DFT results

Within r2SCAN, the Si vacancy on the Si/Ta-terminated (110) surface of CuAl2-type Ta2Si (bulk-truncated surface, most stable termination) (remark: not checked against measurements; its lowest form is Ta vacancy plus Ta on Si's site; this ideal face wouldn't be stable in equilibrium) is found to have a Vineyard attempt frequency across [001] of 110 THz and a size of the imaginary frequency along the reaction coordinate at the transition state, jump across [001] of 3.2 THz.

Within r2SCAN, a single platinum atom adsorbed on the Si-terminated (001) facet of I4/mmm-structured Pt2Si (bulk-truncated surface, most stable termination) (remark: not checked against measurements; this ideal face wouldn't be stable in equilibrium) is found to have an attempt frequency (Vineyard) of 0.13 THz and an absolute value of the imaginary phonon frequency of the saddle-point configuration of 1.1 THz.

Within r2SCAN, a single Cu adatom on C2/m CuAl(20-1) with mixed Al/Cu termination (most favorable surface distortion found within the unreconstructed surface's cell, bulk β = 125°) (remark: not checked against measurements; this form of the face wouldn't be stable in equilibrium) is found to have a Vineyard attempt frequency along [0-10] of 1.1 THz and a magnitude of the imaginary frequency at the saddle point, along [0-10] of 2.0 THz.

Within r2SCAN, the Ni vacancy on Ni/Si-terminated δ-Ni2Si(101) (ideal cut, lowest-energy termination) (remark: not checked against measurements) is found to have a Vineyard attempt frequency along [010] of 49 THz and a magnitude of the imaginary frequency at the saddle point, along [010] of 1.3 THz.

Within r2SCAN, a single Nb adatom on the Si-terminated (10-11) surface of C40-NbSi2 (surface reconstructed within the as-cleaved cell, lowest-energy structure found) (remark: not checked against measurements; its lowest form is Nb on Si's site plus Si adatom; a lower path may exist; uses lower magnetic states in which it wasn't relaxed; this form of the face wouldn't be stable in equilibrium) is found to have a Vineyard attempt frequency across [010] of 2.1 THz and a size of the imaginary frequency along the reaction coordinate at the transition state, jump across [010] of 2.7 THz.

Within r2SCAN, the Au vacancy on Al/Au-terminated P21/m AuAl(10-1) (ideal cut, lowest-energy termination, cell with β = 92°) (remark: not checked against measurements; a lower path may exist; this ideal face wouldn't be stable in equilibrium) is found to have a Vineyard attempt frequency across [010] of 19 THz and a size of the imaginary frequency along the reaction coordinate at the transition state, jump across [010] of 1.0 THz.

Within r2SCAN, the Al adatom on Al/Ni-terminated D513 Ni2Al3(11-20) (without surface reconstruction) (remark: not checked against measurements; its lowest form is Al on Ni's site plus Ni adatom; this ideal face wouldn't be stable in equilibrium) is found to have a Vineyard attempt frequency across [001] of 9.5 THz and a size of the imaginary frequency along the reaction coordinate at the transition state, jump across [001] of 1.2 THz.

the Al vacancy on Al-terminated L12 Al3Sc(210) (ideal cut, lowest-energy termination) was studied in r2SCAN (remark: not checked against measurements; its lowest form is 2 × Al vacancy plus Al adatom; a lower path may exist; a lower form of the defect may exist; uses lower magnetic states in which it wasn't relaxed; this ideal face wouldn't be stable in equilibrium), where its Vineyard attempt frequency across [001] equals 61 THz and its size of the imaginary frequency along the reaction coordinate at the transition state, jump across [001] equals 3.7 THz.

the Al vacancy on Al/Cu-terminated θ-CuAl2(101) (surface reconstructed within the as-cleaved cell, lowest-energy structure found) was studied in r2SCAN (remark: not checked against measurements; its lowest form is Al vacancy plus Al on Cu's site plus Cu on Al's site; this form of the face wouldn't be stable in equilibrium; the path runs obliquely to this direction), where its Vineyard attempt frequency across [-1-11] equals 51 THz and its size of the imaginary frequency along the reaction coordinate at the transition state, jump across [-1-11] equals 2.8 THz.

a single Al vacancy on Al3Zr(100) (L1_2 phase, Al/Zr termination) (bulk-truncated surface, most stable termination) was studied in r2SCAN (remark: not checked against measurements; may include the magnetism of the slab's underside; uses lower magnetic states in which it wasn't relaxed), where its attempt frequency (Vineyard) equals 31 THz and its absolute value of the imaginary phonon frequency of the saddle-point configuration equals 3.5 THz.

Within r2SCAN, Si_W-V_W pair in tetragonal W5Si3 (pentatungsten trisilicide) (I4/mcm) (remark: not checked against measurements; a lower path may exist; an unusually large prefactor, for which the harmonic approximation is untested) is found to have an attempt frequency ν* along the c axis (Vineyard) of 9100 THz.

Si(ads) on the CsCl-type RuSi(110) surface (Ru/Si termination) (without surface reconstruction) was studied in r2SCAN (remark: not checked against measurements), where its Vineyard attempt frequency along [001] equals 1.2 THz and its magnitude of the imaginary frequency at the saddle point, along [001] equals 3.0 THz.